formula & system & functional & remark & result \\
\hline
substrate-free Hf0.5Zr0.5O2 film 6 cation layers thick, cut parallel to the (010) plane of the monoclinic P21/c crystal & ordering: alternating Hf/Zr planes, biaxial strain: +3%, adsorbates: none & r2SCAN+rVV10 & not checked against measurements & spacing between cation layers 1 and 2 (counted from the face with the higher vacuum level) 2.382 Å; spacing between cation layers 2 and 3 (counted from the face with the higher vacuum level) 2.667 Å; spacing between cation layers 3 and 4 (counted from the face with the higher vacuum level) 2.553 Å; spacing between cation layers 4 and 5 (counted from the face with the higher vacuum level) 2.669 Å; spacing between cation layers 5 and 6 (counted from the face with the higher vacuum level) 2.372 Å \\
substrate-free ZrO2 film 6 cation layers thick, cut parallel to the (110) plane of the tetragonal P42/nmc crystal & HCl adsorbed on both surfaces at 1 per 26 Å² each, indexed to lattice parameters 3.6, 3.6 and 5.2 Å & r2SCAN+rVV10 & not checked against measurements; the film left that phase as it relaxed, and what it became depends on the search & spacing between cation layers 1 and 2 (counted from the surface, mean of both faces) 2.662 Å; spacing between cation layers 2 and 3 (counted from the surface, mean of both faces) 2.657 Å; spacing between cation layers 3 and 4 (counted from the surface, mean of both faces) 2.658 Å \\
free-standing (111) slab of polar orthorhombic (Pca21) HfO2 with 2 cation layers & polar axis [001], coverage of 4 H2O per 45 Å² on each face, with 1 H⁺ per 45 Å² shifted from the positive face to the negative face & r2SCAN+rVV10 & not checked against measurements & spacing between cation layers 1 and 2 (counted from the polarization's positive face) 2.934 Å \\